{"formula": "InGa3N4", "sg": "#160", "xc": "r2SCAN meta-GGA", "CBM effective mass [m_0]": 0.12}
{"formula": "La4In3", "sg": "#148", "xc": "DFT-LDA", "density of states within about 0.4 eV of the Fermi energy [states/eV per atom]": 1.027}
{"formula": "Fe2Ga2S5", "sg": "#164", "xc": "HSE06 hybrid DFT", "remark": "not the ground state", "total magnetic moment per atom [Bohr magnetons per atom]": 0.89}
{"formula": "C5H6N2S5", "sg": "#2", "xc": "rVV10", "lowest optical phonon frequency at Γ (imaginary shown as negative) [1/cm]": 37.73}
{"formula": "Ta4Ge3P", "sg": "#166", "xc": "HSE06 hybrid DFT", "theoretical VBM–CBM gap [eV]": 0.00}
{"formula": "brookite titania", "case": "-1.5% biaxial strain parallel to (001)", "experiment": "unstrained TiO2 (anatase, I41/amd): electron mass 1 m_e (smallest effective mass, slightly oxygen-deficient)", "xc": "DFT (PBEsol)", "CBM effective mass [m_0]": 1.22}
{"formula": "GaSb (gallium antimonide)", "sg": "#119", "xc": "DFT (PBEsol)", "V/N [Å³/atom]": 22.8}
{"formula": "ZrSn2S4Se2", "sg": "#12", "case": "-1.5% biaxial strain parallel to (001)", "xc": "HSE06+D3", "distance from sulfur to the furthest atom in its first coordination sphere [Å]": 2.580, "strain perpendicular to the (001) plane [%]": 0.891}
{"formula": "C6H12N3OP", "sg": "#160", "case": "under an applied pressure of 2 GPa", "xc": "HSE06+D3", "theoretical VBM–CBM gap [eV]": 5.45}
{"formula": "MgAl2O4 (magnesium aluminum oxide)", "sg": "#160", "case": "[11-20] axis strained by -3.6%, remaining dimensions unchanged", "xc": "LAK", "theoretical VBM–CBM gap [eV]": 6.05}
{"formula": "SrHgIn3", "sg": "#107", "case": "keeping the SrCuIn3 lattice", "xc": "DFT (PBEsol)", "density of states within about 0.2 eV of the Fermi energy [states/eV per atom]": 0.257}
{"formula": "TiRh", "sg": "#123", "case": "uniaxially strained by -1.5% along [001]", "xc": "TM", "mean carrier speed at the Fermi energy [10⁵ m/s]": 3.405, "elastic strain energy [meV per atom]": 0.856, "uniaxial stress (tension positive) [GPa]": -1.383}